Computed values

[r2SCAN meta-GGA] YPt4 (Imma): bulk modulus = 191 GPa
[r2SCAN+U] SrNd3Ni2O8 (Amm2) (remark: 4f moments left out; the magnetic order is undecided): largest atomic moment = 1.51 μB, magnetisation = 0.00 T, lead of parallel spins over the best other order = 0.0 meV per magnetic atom
[r2SCAN, of the electrons alone, at long wavelengths] Ag₂ZnSiO₄ (Pc): birefringence = 0.017, refractive index = 2.015
[r2SCAN meta-GGA] inverse Heusler Mn₂RuSi (F4̄3m): density = 8.14 g/cm³, energy above competing phases = 52 meV/atom, cohesive energy = 4.72 eV/atom, states at Fermi level = 0.37 per eV per atom
[r2SCAN meta-GGA] MgZrAl₂ (P4/mmm): net magnetic moment = 0.00 μB per atom
[r2SCAN, of the electrons alone, at long wavelengths] K₂CuTaSe₄ (Fddd): birefringence = 0.346, refractive index = 2.174
[HSEsol] ZrPtSn (F4̄3m): net magnetic moment = 0.00 μB per atom
[r2SCAN+rVV10] K₂AgRhBr₆ (P3̄m1): volume = 30.4 Å³ per atom